compound & space group & case & functional & maximum refractive index over all polarization directions at a wavelength of 450 nm \\
\hline
potassium lanthanum niobium oxide (KLa$_{2}$NbO$_{6}$) & #12 & - & r²SCAN with the gap of HSE06, with independent particles & 2.04 \\
strontium niobium oxide (Sr$_{5}$Nb$_{4}$O$_{15}$) & #164 & gap: own, wavelength: 450, height: 90 & r²SCAN with the gap of HSE06, with independent particles & 2.22 \\
tribarium tungstate & #225 & gap: HSE06, wavelength: 450, height: 90 & r²SCAN with the gap of HSE06, with independent particles & 2.13 \\